Computed values

crystal  symmetry  case  method  static dielectric constant
SrMg2TeO6  R-3  at 7.5 GPa  r²SCAN  10.6
Th4N4BrCl3  I4mm  -  GGA-PBEsol  22.7